{"formula": "PdTe2", "sg": "#164", "case": "start: r²SCAN", "xc": "G0W0@r2SCAN", "G_0W_0(r²SCAN) QP spectral weight Z at the Fermi energy": 0.74, "G0W0 band narrowing at the Fermi level (r2SCAN starting point) [%]": -5, "occupied band width W_occ (G0W0 starting from r²SCAN) [eV]": 6.31}
{"formula": "Sr3Nb5O15", "sg": "#12", "case": "start: r²SCAN", "xc": "G0W0@r2SCAN", "G_0W_0(r²SCAN) QP spectral weight Z at the Fermi energy": 0.615, "G0W0 band narrowing at the Fermi level (r2SCAN starting point) [%]": -2, "occupied band width W_occ (G0W0 starting from r²SCAN) [eV]": 0.38}